DFT results

Within HSE06, NO on Se's site in free-standing monolayer 2H-MoSe2 (remark: the same atoms are lower as another defect; not checked against measurements) is found to have a formation energy when neutral (from N2 gas, O2 gas and solid Se) of 1.58 eV. Co on S's site in free-standing monolayer 2H-WS2 was studied in r2SCAN+rVV10 (remark: not checked against measurements), where its formation energy when neutral (from hcp Co and α-S) equals 4.30 eV. Within r2SCAN+rVV10, substitutional Ti on the Mo site next to Te vacancy in freestanding 2H-MoTe$_{2}$ monolayer (remark: not checked against measurements) is found to have a formation energy when neutral (from hcp Ti, bcc Mo and solid Te) of 1.64 eV. Si_B–V_N complex in free-standing monolayer h-BN was studied in HSE06 (remark: not checked against measurements), where its formation energy when neutral (from diamond-structure Si, α-B and N2 gas) equals 7.44 eV.